Simulation summary

Task: estimate the r2SCAN+U fit to orders result for layered LiCrO2 (space group R-3m) (transition: Néel).
Answer: paramagnetic Curie temperature θp by total-energy mapping of magnetic orders -278 K
As measured, it has a Curie-Weiss temperature of -570 K (α-NaFeO2 type).